Calculated properties

- bare Cu(111), inhibitor layer of N,N-dimethylaniline (bound by PhNMe2 → C8H10N* + ½ H2), 1.48 nm² cell: r2SCAN+rVV10 (remark: this method missed its lab check on layers' densities and losses; the full layer is unfavourable at 200 °C and 100 Pa; this layer may not form) saturation coverage, until sites run out or further molecules gain over 0.5 eV less than the first 2.0 molecules per nm²
- Al–Si co-doped polar o-phase HfO2 (Pca2_1) with Al on 6.25% and Si on 3.12% of cation sites, compensated by vacancies on 1.56% of O sites, σ = 0, Hf29Al2SiO63 SQS (one configuration), homogeneous P reversal through Pbcm, O anions traversing the metal planes: GGA-PBEsol (remark: not checked against measurements) barrier height for polarization switching 185.5 meV per formula unit, ΔE between final and initial polarization states, E_final − E_initial, with dopants kept on their original sites 20.5 meV per formula unit, spontaneous polarization Ps (half the switched charge along c) 79.7 μC cm⁻²
- amorphous Al2O3 on amorphous InGa3Zn2O8, Zn atom (bonded to 3 O at 1.92 to 2.00 Å; 6.2 Å into the amorphous InGa3Zn2O8 from the interface) in a stack: HSE06 ΔSCF (remark: atoms' shifts narrowly missed their lab check; one small model of the interface) ΔBE(Zn 2p) vs. the amorphous InGa3Zn2O8 interior mean 0.75 eV
- a-InGaZnO4 at a low density of 5.24 g/cm³, Zn atom (bonded to 4 O; 3.66 Å from the defect) at interstitial H (charge -1; as a hydroxyl; nearest metals Zn at 2.4 Å, In at 2.6 Å, In at 3.0 Å, Ga at 3.2 Å and Ga at 3.2 Å): HSE06 on r2SCAN geometries (remark: such values missed their lab check; a learned potential made the glass; metals trap two of the electrons, and in HSE06 such forms are almost never as stable as charge +1; includes a lasting rearrangement of the glass) ⁶⁷Zn NQCC (C_Q) 12.5 MHz